Calculated properties

When a Ga atom (bonded to 4 O; 2.52 Å from the defect) at an O vacancy with one H 2.8 Å away (charge -1; as H on metal; the missing O was bonded to 3 Ga; the metals nearest to the vacant site are Ga at 1.5 Å, Ga at 1.6 Å, Ga at 2.3 Å, Ga at 2.9 Å and Ga at 3.1 Å) in amorphous Ga-Zn-O with Ga:Zn = 5:1 is calculated with r²SCAN (remark: not checked against measurements; a learned potential made the glass; metals trap two of the electrons; without the cell's charged background, about 0.2 eV higher per unit of positive charge; with the core hole its sign may differ), the initial-state Ga 1s binding-energy shift (relative to its element's mean in the defect-free film) is -0.34 eV and the initial-state Ga 1s binding-energy shift (relative to the same atom without the defect) is -0.37 eV.
We ran r²SCAN on a Ga atom (bonded to 4 O; 3.81 Å from the defect) at an O vacancy holding two H (charge 0; as two H on metals; the missing O was bonded to 3 Ga; nearest metals Ga at 1.9 Å, Ga at 2.0 Å, Ga at 2.1 Å, Ga at 3.7 Å and Ga at 3.9 Å) in amorphous In-Ga-O with In:Ga = 1:5 (remark: not checked against measurements; a learned potential made the glass; with the core hole its sign may differ) and found that its initial-state Ga 1s binding-energy shift (relative to its element's mean in the defect-free film) is -0.24 eV and its initial-state Ga 1s binding-energy shift (relative to the same atom without the defect) is 0.06 eV.
When a Ga atom (bonded to 4 O; 3.65 Å from the defect) at an O vacancy (charge 0; the missing O was bonded to 2 Ga and 1 Zn; nearest metals Ga at 1.5 Å, Zn at 1.8 Å, In at 2.5 Å, Ga at 3.0 Å and Zn at 3.2 Å) in In-Ga-Zn oxide (amorphous, 2:3:1 metal atomic ratio) is calculated with r²SCAN (remark: not checked against measurements; a learned potential made the glass; with the core hole its sign may differ), the initial-state Ga 1s binding-energy shift (relative to its element's mean in the defect-free film) is 0.10 eV and the initial-state Ga 1s binding-energy shift (relative to the same atom without the defect) is -0.15 eV.
When a Ga atom (with a share of the trapped electrons; neighbours O at 1.89, 1.94 and 2.01 Å; nearest metal Ga at 2.56 Å; 1.5 Å from the defect) at an O vacancy holding one H (charge -1; as H on metal; the missing O was bonded to 3 Ga and 1 Zn; nearest metals Ga at 1.5 Å, Ga at 1.8 Å, Zn at 2.2 Å, Ga at 2.4 Å and Zn at 3.4 Å) in amorphous In-Ga-Zn oxide (In:Ga:Zn = 1:4:1) is calculated with r²SCAN (remark: not checked against measurements; a learned potential made the glass; it may ionize in a larger cell; metals trap two of the electrons, and in HSE06 such forms are almost never as stable as charge +1; without the cell's charged background, about 0.2 eV higher per unit of positive charge; with the core hole its sign may differ), the initial-state Ga 1s binding-energy shift (relative to its element's mean in the defect-free film) is -0.19 eV and the initial-state Ga 1s binding-energy shift (relative to the same atom without the defect) is -0.10 eV.
When a Ga atom (bonded to 4 O; 2.88 Å from the defect) at interstitial H (charge -1; as H on metal; nearest metals Ga at 1.6 Å, Ga at 1.8 Å, Ga at 2.9 Å, Ga at 3.1 Å and In at 3.2 Å) in amorphous In-Ga-O with In:Ga = 1:2 is calculated with r²SCAN (remark: not checked against measurements; a learned potential made the glass; usually not the lowest form at this charge; includes a lasting rearrangement of the glass; without the cell's charged background, about 0.2 eV higher per unit of positive charge; with the core hole its sign may differ), the initial-state Ga 1s binding-energy shift (relative to its element's mean in the defect-free film) is -0.48 eV and the initial-state Ga 1s binding-energy shift (relative to the same atom without the defect) is -0.35 eV.
When a Ga atom (bonded to 4 O; 2.65 Å from the defect) at interstitial H (charge -1; as H on metal; nearest metals Ga at 1.5 Å, Zn at 2.2 Å, Ga at 2.7 Å, Ga at 3.2 Å and Zn at 3.7 Å) in amorphous Ga-Zn-O with Ga:Zn = 2:1 is calculated with r²SCAN (remark: not checked against measurements; a learned potential made the glass; usually not the lowest form at this charge; without the cell's charged background, about 0.2 eV higher per unit of positive charge; with the core hole its sign may differ), the initial-state Ga 1s binding-energy shift (relative to its element's mean in the defect-free film) is -0.35 eV and the initial-state Ga 1s binding-energy shift (relative to the same atom without the defect) is -0.26 eV.
We ran r²SCAN on a Ga atom (with a share of the trapped electrons; neighbours O at 1.88, 1.93 and 2.02 Å; nearest metal Zn at 2.65 Å; 1.6 Å from the defect) at an O vacancy (charge 0; the missing O was bonded to 1 In, 1 Ga and 1 Zn; nearest metals Zn at 1.6 Å, Ga at 1.6 Å, In at 2.2 Å, Ga at 3.2 Å and Ga at 3.7 Å) in In-Ga-Zn oxide (amorphous, 3:2:1 metal atomic ratio) (remark: not checked against measurements; a learned potential made the glass; with the core hole its sign may differ) and found that its initial-state Ga 1s binding-energy shift (relative to its element's mean in the defect-free film) is 0.14 eV and its initial-state Ga 1s binding-energy shift (relative to the same atom without the defect) is 0.29 eV.
When a Ga atom (bonded to 4 O; 3.85 Å from the defect) at an O vacancy (charge +2; the missing O was bonded to 3 Ga; nearest metals Ga at 2.1 Å, Ga at 2.2 Å, Ga at 3.0 Å, Ga at 3.1 Å and Ga at 3.3 Å) in amorphous form of Ga2O3 is calculated with r²SCAN (remark: not checked against measurements; a learned potential made the glass; without the cell's charged background, about 0.2 eV higher per unit of positive charge; with the core hole its sign may differ), the initial-state Ga 1s binding-energy shift (relative to its element's mean in the defect-free film) is 0.56 eV and the initial-state Ga 1s binding-energy shift (relative to the same atom without the defect) is 0.62 eV.
When a Ga atom (bonded to 4 O; 3.30 Å from the defect) at an O vacancy holding one H (charge +1; as H on metal; the missing O was bonded to 1 In, 1 Ga and 1 Zn; nearest metals Zn at 1.8 Å, In at 2.0 Å, Ga at 2.5 Å, Ga at 3.3 Å and In at 3.7 Å) in amorphous phase of InGaZnO4 (3 K/ps quench) is calculated with r²SCAN (remark: not checked against measurements; a learned potential made the glass; without the cell's charged background, about 0.2 eV higher per unit of positive charge; with the core hole its sign may differ), the initial-state Ga 1s binding-energy shift (relative to its element's mean in the defect-free film) is 0.08 eV and the initial-state Ga 1s binding-energy shift (relative to the same atom without the defect) is -0.06 eV.
When a Ga atom (with a share of the trapped electrons; neighbours O at 1.86, 1.87 and 1.91 Å; nearest metal In at 2.60 Å; 4.75 Å from the defect) at interstitial H (charge -1; as a hydroxyl; nearest metals In at 2.4 Å, Ga at 2.6 Å, In at 2.8 Å, Ga at 3.1 Å and Ga at 3.3 Å) in amorphous In-Ga-O with In:Ga = 1:1 is calculated with r²SCAN (remark: not checked against measurements; a learned potential made the glass; metals trap two of the electrons, and in HSE06 such forms are almost never as stable as charge +1; without the cell's charged background, about 0.2 eV higher per unit of positive charge; with the core hole its sign may differ), the initial-state Ga 1s binding-energy shift (relative to its element's mean in the defect-free film) is 0.15 eV and the initial-state Ga 1s binding-energy shift (relative to the same atom without the defect) is -0.21 eV.
We ran r²SCAN on a Ga atom (bonded to 4 O; 2.75 Å from the defect) at interstitial H (charge +1; as a hydroxyl; nearest metals Zn at 2.3 Å, Zn at 2.4 Å, Zn at 2.5 Å, Ga at 2.8 Å and Zn at 2.8 Å) in In-Ga-Zn oxide (amorphous, 1:3:6 metal atomic ratio) (remark: not checked against measurements; a learned potential made the glass; without the cell's charged background, about 0.2 eV higher per unit of positive charge; with the core hole its sign may differ) and found that its initial-state Ga 1s binding-energy shift (relative to its element's mean in the defect-free film) is 0.26 eV and its initial-state Ga 1s binding-energy shift (relative to the same atom without the defect) is 0.17 eV.
When a Ga atom (with a share of the trapped electrons; neighbours O at 1.88, 1.90 and 1.92 Å; nearest metal In at 2.58 Å; 1.55 Å from the defect) at an O vacancy with one H 4.2 Å away (charge -1; as H on metal; the missing O was bonded to 1 In and 3 Zn; the metals nearest to the vacant site are Ga at 1.5 Å, In at 1.8 Å, Zn at 2.5 Å, Zn at 2.6 Å and Zn at 3.3 Å) in amorphous In-Ga-Zn oxide (In:Ga:Zn = 1:1:4) is calculated with r²SCAN (remark: not checked against measurements; a learned potential made the glass; metals trap two of the electrons, and in HSE06 such forms are almost never as stable as charge +1; without the cell's charged background, about 0.2 eV higher per unit of positive charge; with the core hole its sign may differ), the initial-state Ga 1s binding-energy shift (relative to its element's mean in the defect-free film) is 0.20 eV and the initial-state Ga 1s binding-energy shift (relative to the same atom without the defect) is 0.22 eV.
We ran r²SCAN on a Ga atom (with a share of the trapped electrons; neighbours O at 1.85, 1.90 and 1.90 Å; nearest metal Ga at 2.43 Å; 1.11 Å from the defect) at an O vacancy (charge 0; the missing O was bonded to 1 In and 2 Ga; nearest metals Ga at 1.1 Å, Ga at 1.7 Å, In at 2.6 Å, In at 3.0 Å and Zn at 3.3 Å) in In-Ga-Zn oxide (amorphous, 2:1:1 metal atomic ratio) (remark: not checked against measurements; a learned potential made the glass; with the core hole its sign may differ) and found that its initial-state Ga 1s binding-energy shift (relative to its element's mean in the defect-free film) is -0.05 eV and its initial-state Ga 1s binding-energy shift (relative to the same atom without the defect) is 0.25 eV.
We ran r²SCAN on a Ga atom (bonded to 4 O; 3.72 Å from the defect) at an O vacancy (charge +2; the missing O was bonded to 1 Ga and 3 Zn; nearest metals Zn at 2.3 Å, Zn at 2.4 Å, Zn at 2.7 Å, Ga at 3.0 Å and Ga at 3.5 Å) in amorphous Ga-Zn-O with Ga:Zn = 1:2 (remark: not checked against measurements; a learned potential made the glass; without the cell's charged background, about 0.2 eV higher per unit of positive charge; with the core hole its sign may differ) and found that its initial-state Ga 1s binding-energy shift (relative to its element's mean in the defect-free film) is -0.13 eV and its initial-state Ga 1s binding-energy shift (relative to the same atom without the defect) is -0.12 eV.
When a Ga atom (neighbours O at 1.81, 1.86, 1.91, 2.07 and 2.15 Å; nearest metal Ga at 2.79 Å; 2.67 Å from the defect) at interstitial H (charge +1; as a hydroxyl; nearest metals Zn at 2.5 Å, Zn at 2.5 Å, Ga at 2.7 Å, Zn at 2.9 Å and Zn at 3.3 Å) in amorphous Ga-Zn-O with Ga:Zn = 1:5 is calculated with r²SCAN (remark: not checked against measurements; a learned potential made the glass; without the cell's charged background, about 0.2 eV higher per unit of positive charge; with the core hole its sign may differ), the initial-state Ga 1s binding-energy shift (relative to its element's mean in the defect-free film) is 0.60 eV and the initial-state Ga 1s binding-energy shift (relative to the same atom without the defect) is 0.51 eV.
We ran r²SCAN on a Ga atom (bonded to 4 O; 3.48 Å from the defect) at interstitial H (charge -1; as H on metal; nearest metals Ga at 1.5 Å, Ga at 2.6 Å, Ga at 2.8 Å, Ga at 3.4 Å and Zn at 3.4 Å) in In-Ga-Zn oxide (amorphous, 1:2:1 metal atomic ratio) (remark: not checked against measurements; a learned potential made the glass; usually not the lowest form at this charge; includes a lasting rearrangement of the glass; without the cell's charged background, about 0.2 eV higher per unit of positive charge; with the core hole its sign may differ) and found that its initial-state Ga 1s binding-energy shift (relative to its element's mean in the defect-free film) is -0.20 eV and its initial-state Ga 1s binding-energy shift (relative to the same atom without the defect) is 0.22 eV.
When a Ga atom (bonded to 4 O; 2.70 Å from the defect) at interstitial H (charge +1; as a hydroxyl; nearest metals In at 2.3 Å, Ga at 2.4 Å, Ga at 2.7 Å, In at 3.0 Å and In at 3.2 Å) in amorphous In-Ga-O with In:Ga = 2:1 is calculated with r²SCAN (remark: not checked against measurements; a learned potential made the glass; without the cell's charged background, about 0.2 eV higher per unit of positive charge; with the core hole its sign may differ), the initial-state Ga 1s binding-energy shift (relative to its element's mean in the defect-free film) is 0.03 eV and the initial-state Ga 1s binding-energy shift (relative to the same atom without the defect) is 0.01 eV.
We ran r²SCAN on a Ga atom (bonded to 4 O; 3.04 Å from the defect) at an O vacancy (charge 0; the missing O was bonded to 1 In and 2 Ga; nearest metals Ga at 1.6 Å, Ga at 1.8 Å, In at 2.5 Å, Ga at 3.0 Å and Zn at 3.2 Å) in In-Ga-Zn oxide (amorphous, 1:3:2 metal atomic ratio) (remark: not checked against measurements; a learned potential made the glass; with the core hole its sign may differ) and found that its initial-state Ga 1s binding-energy shift (relative to its element's mean in the defect-free film) is -0.10 eV and its initial-state Ga 1s binding-energy shift (relative to the same atom without the defect) is 0.06 eV.
We ran r²SCAN on a Ga atom (bonded to 4 O; 2.29 Å from the defect) at an O vacancy (charge +2; the missing O was bonded to 2 In, 1 Ga and 1 Zn; nearest metals Zn at 2.2 Å, Ga at 2.3 Å, In at 2.5 Å, In at 2.5 Å and Ga at 3.2 Å) in In-Ga-Zn oxide (amorphous, 4:1:1 metal atomic ratio) (remark: not checked against measurements; a learned potential made the glass; includes a lasting rearrangement of the glass; without the cell's charged background, about 0.2 eV higher per unit of positive charge; with the core hole its sign may differ) and found that its initial-state Ga 1s binding-energy shift (relative to its element's mean in the defect-free film) is -0.09 eV and its initial-state Ga 1s binding-energy shift (relative to the same atom without the defect) is -0.02 eV.
When a Ga atom (bonded to 4 O; 3.35 Å from the defect) at an O vacancy (charge +2; the missing O was bonded to 2 Ga and 1 Zn; nearest metals Ga at 1.8 Å, Zn at 2.5 Å, Ga at 2.6 Å, Ga at 2.7 Å and Ga at 3.4 Å) in amorphous Ga-Zn-O with Ga:Zn = 1:1 is calculated with r²SCAN (remark: not checked against measurements; a learned potential made the glass; includes a lasting rearrangement of the glass; without the cell's charged background, about 0.2 eV higher per unit of positive charge; with the core hole its sign may differ), the initial-state Ga 1s binding-energy shift (relative to its element's mean in the defect-free film) is 0.48 eV and the initial-state Ga 1s binding-energy shift (relative to the same atom without the defect) is 0.30 eV.
We ran r²SCAN on a Ga atom (bonded to 4 O; 2.57 Å from the defect) at interstitial H (charge +1; as a hydroxyl; nearest metals In at 2.5 Å, Ga at 2.6 Å, In at 2.7 Å, In at 2.7 Å and In at 2.7 Å) in In-Ga-Zn oxide (amorphous, 3:1:1 metal atomic ratio) (remark: not checked against measurements; a learned potential made the glass; without the cell's charged background, about 0.2 eV higher per unit of positive charge; with the core hole its sign may differ) and found that its initial-state Ga 1s binding-energy shift (relative to its element's mean in the defect-free film) is -0.30 eV and its initial-state Ga 1s binding-energy shift (relative to the same atom without the defect) is 0.08 eV.